compound, space group, system, method, remark, result
diamond cubic silicon, -, "point defect O_{Si}, net spin 0 μB at charge 0 and 1 μB at charge -1", DFT-r2SCAN, "it has rearranged away from the named sites; such barriers missed their lab check, and real ones can be far lower", "Marcus barrier for electron capture in charge state 0 0.00 eV; non-radiative hole-capture barrier by Marcus theory, starting from charge state -1 0.60 eV"
vapor-phase ligand metathesis of SnHCl with SiH₄ giving SnH₂ and SiH₃Cl, -, -, ωB97X-D3(BJ), -, "ΔrS(298 K, 1 bar) 2.0 J/(mol K); zero-point energy correction to the reaction enthalpy -3.4 kJ mol⁻¹"
amorphous InGaZnO_x (In/Ga/Zn molar ratio 3/1/2), -, "O atom (neighbours Ga at 1.93 Å (which has 4 O), In at 2.23 Å (5 O), In at 2.24 Å (6 O), In at 2.31 Å (5 O)), defect-free, quenched sample 5, 1 eV broadening, energy scale calibrated to ZnO's measured peak", r2SCAN with a full core hole, such values missed their lab check; a learned potential made the glass, O K-edge absorption onset at a cross section of 0.25 Mb 532.08 eV; O K-edge XAS centroid (528–548 eV) 538.17 eV; O K-edge XAS peak position (1st of 2 peaks) 533.5 eV; energy position of oxygen K-edge XANES peak 2 of 2 539.0 eV
wurtzite gallium nitride, "P6₃mc, #186", "point defect Cd_{Ga}, charge 0, spin 1/2, about Cs symmetry, nucleus: Ga with 4 N at 1.91 to 1.95 Å, 4.77 Å from the atom with the most spin, mean of 2 alike", DFT-HSE06, the isotropic part lacks core polarization, ⁶⁹Ga principal hyperfine coupling constant (smallest in magnitude) -11.2 MHz; intermediate-magnitude principal value of the ⁶⁹Ga hyperfine tensor -13.6 MHz; principal value of A(⁶⁹Ga) with the greatest magnitude -14.0 MHz
zinc-blende ZnS, -, "point defect Co_{Zn}, in its lowest form at each charge", DD-r2SCAN, not checked against measurements, isotropic elastic dipole in charge state 0 (positive for lattice expansion) -0.3 eV
the reaction CH3CH(CH3)OH* → CH3CH(CH2)OH* + H* on Mo(110) precovered with 10.7 O per nm², -, 1.12 nm² cell, r2SCAN+rVV10//rev-vdW-DF2, "the same calculation in rev-vdW-DF2 missed its lab check on clean surfaces' barriers; the layer has a lower arrangement that the search missed; the barrier may be too high, as the path starts above the reactants' lowest state; any barrier to entering the layer is left out", transition-state energy referenced to the vapour-phase reactant -0.05 eV
hexagonal La2O3, P-3m1, "F on O's site next to Ge on La's site, charge -1, spin 1/2, on the O site with 4 La at a mean 2.39 Å, about C1 symmetry", DFT-HSE06, this charge is never the stable one, net spin magnetization summed over all F sites 0.01 electrons; net spin magnetization summed over all Ge sites 0.50 electrons; net spin magnetization summed over all La sites 0.15 electrons; net spin magnetization summed over all O sites 0.34 electrons
S on Si's site near the interface of Si4O5N2 on Si(001), -, 2.9 Å into the Si from interface 1, DFT-HSE06, one site in one model; shallow levels aren't counted, equilibrium charge state at EF = E_VBM of Si 2 e; defect charge state with the Fermi level at the Si conduction band edge 0.00 e
cubic Sc2O3, Ia-3, "Zr on Sc's site next to interstitial H, charge 0, on the Sc site with 6 O at 2.08 to 2.16 Å, atom: Sc with 6 O at 2.07 to 2.22 Å and 1 H at 2.11 Å, 2.1 Å from the defect", DFT-r2SCAN, -, QTAIM atomic charge of Sc in the ground state 2.07 e; Δq_Bader(Sc) relative to the pristine bulk 0.00 e
"initially bare β-Si3N4(10-10), then modified (2 N replaced by 3 O: 0.8 per nm²)", -, "recoil ejection of O from the surface, kick along the outward normal to the O atom, which has 2 O-Si bonds to the surface and is outermost, 1.32 nm² cell at 0 K, one trajectory after a recoil of 9.445 eV", r2SCAN molecular dynamics, -, upward displacement of the O atom at 5.27 fs 0.53 Å; upward displacement of the O atom at 11.93 fs 1.06 Å; upward displacement of the O atom at 21.81 fs 1.58 Å; upward displacement of the O atom at 33.72 fs 2.01 Å; upward displacement of the O atom at 53.19 fs 2.53 Å; upward displacement of the O atom at 75.65 fs 3.01 Å
C, Fd-3m, "Ge on C's site next to interstitial H, net spin 0 μB at charge +1 and 1 μB at charge 0", DD-r2SCAN, it has rearranged away from the named sites; the pair isn't bound at some charges; such values missed their lab check, "spectral width of the emission at T = 0 K (e⁻ capture, initial q = +1) 0.61 eV; emission FWHM at 0 K for hole capture in charge state 0 0.18 eV"
the first transition state in the aqueous cleavage of the B-O bond of B(OH)2-OSi(OH)3 (a cluster model of borosilicate glass) by water, -, "6 further explicit waters, in pure water, associative path; at this point: B-O forms", ωB97M-V/SMD//B3LYP-D4, -, Wiberg bond index of the B–O bond to the leaving group 0.88; intrinsic atomic orbital partial charge on the central boron atom 0.91 e; IAO charge on the leaving O -0.87 e; Wiberg index of the developing B···O bond 0.28
amorphous In-Ga-O with In:Ga = 1:1, -, "In atom (bonded to 4 O; 3.57 Å from the defect) at an O vacancy with one H 2.5 Å away (charge -1; as H on metal; the missing O was bonded to 3 In; the metals nearest to the vacant site are In at 1.6 Å, In at 1.9 Å, In at 2.2 Å, Ga at 3.2 Å and In at 3.5 Å)", DFT-r2SCAN, "not checked against measurements; a learned potential made the glass; metals trap two of the electrons, and in HSE06 such forms are almost never as stable as charge +1; without the cell's charged background, about 0.2 eV higher per unit of positive charge; with the core hole its sign may differ", "initial-state In 1s core-level shift (CLS) from the mean In binding energy in the defect-free film -0.47 eV; In 1s BE shift (initial state only, same atom, defective minus pristine) 0.02 eV"
CC(O)CHC(CF)O* dissociating to CC(O)CHC(C)O* + F* on Al/Cu-terminated η2-CuAl(001) (b < c < a), -, -, RPBE//rev-vdW-DF2, the surface itself rearranges, Ea from the adsorbed reactant 0.10 eV
Sb in place of one Al atom 2.9 Å below the Al-terminated NiAl(100) surface, -, -, rev-vdW-DF2, this method missed its lab check on pure metals; the clean slab may be magnetic, "substitution energy of Sb for Al (Sb referenced to gas-phase SbH₃ minus 3/2 H₂, Al to solid Al) 0.67 eV"
"fluorinated monoclinic HfO2(001), with 7.6 bridging F per nm², then modified (O replaced by 2 F: 0.9 per nm²)", -, "recoil ejection of HfF from the surface, kick along the outward normal to the group HfF as a whole, which has 3 Hf-O and 3 Hf-F bonds to the surface and whose Hf lies 1.70 Å below the highest atom, 1.06 nm² cell at 0 K, one trajectory after a recoil of 16.03 eV", r2SCAN molecular dynamics, "may be off, as the trajectory didn't conserve energy well", potential energy change at 341.86 fs 10.29 eV; potential energy change at 380.86 fs 10.12 eV